Calculated properties

rev-vdW-DF2 run on the reaction HCOOH* → HCOO* + H* on Ir(111) precovered with 1.9 hfac per nm², 1.61 nm² cell, hfac: hexafluoroacetylacetonate (remark: this method missed its lab check on clean surfaces' barriers) finished: activation energy from the adsorbed reactant = 0.48 eV, reverse E_a relative to isolated adsorbed products = 1.07 eV
r²SCAN+rVV10//rev-vdW-DF2 run on the reaction HCOOH* → CHOH* + O* on Ru(0001) precovered with 2.5 acac per nm², 1.59 nm² cell, acac: acetylacetonate (remark: the same calculation in rev-vdW-DF2 missed its lab check on clean surfaces' barriers) finished: activation energy from the adsorbed reactant = 0.91 eV, reverse E_a relative to isolated adsorbed products = 1.70 eV
rev-vdW-DF2 run on the reaction Rh(acac)3* → Rh(acac)2* + acac* on Rh(211) precovered with 5.6 NH per nm², 1.78 nm² cell, acac: acetylacetonate (remark: this method missed its lab check on clean surfaces' barriers; DFT didn't follow the whole path) finished: activation energy from the adsorbed reactant = 1.37 eV
rev-vdW-DF2 run on elementary step Mo(N(CH3)2)4* → Mo(CH3NCH2)(N(CH3)2)3* + H* on the Si-covered Mo(321) surface (5.4 Si atoms nm⁻²), surface cell area 1.67 nm² (remark: this method missed its lab check on clean surfaces' barriers) finished: activation energy from the adsorbed reactant = 0.60 eV, TS energy vs. gas-phase reactant = -0.68 eV
rev-vdW-DF2 run on dissociation of SiCl2N(C(CH3)(NCH3))(CH3)* into SiClN(C(CH3)(NCH3))(CH3)* and Cl* on Co/Si-terminated CoSi2(110) (remark: this method missed its lab check) finished: activation energy from the adsorbed reactant = 0.33 eV
optB88-vdW//rev-vdW-DF2 run on reaction AlH(iPr-amd)* → Al(iPr-amd)* + H* on Al/Cu-terminated θ-CuAl2(101), iPr-amd: N,N'-diisopropylacetamidinate (remark: the same calculation in rev-vdW-DF2 missed its lab check) finished: activation energy from the adsorbed reactant = 0.37 eV